First-principles data

## clean Ru(0001) surface versus an a-HfO<sub>2</sub> surface with 6.7 OH groups per nm², initial uptake of tetrakis(dimethylamido)hafnium after the inhibitor benzaldehyde (100 Pa; a layer with a one-molecule gap in each cell wherever it stays), precursor pressure at the surface 10 Pa
transition-state theory on optB88-vdW//r2SCAN+rVV10 (no better than guessing on published processes) results
remark: r2SCAN+rVV10 missed its lab check on sticking probabilities; first steps on ideal surfaces, not a film's selectivity; one patch of a glass that a learned potential made; this approach missed its lab check on selectivity; uptake on Ru(0001) is rough
log10(R_Ru(0001)/R_HfO<sub>2</sub>) for uptake at 150 °C: -0.9